First-principles data

According to WC, the (100) surface of ordered W0.5Mo0.5Si2 in C2/m (7.9 Å slab) has a calculated band-gap energy of 0.00 eV.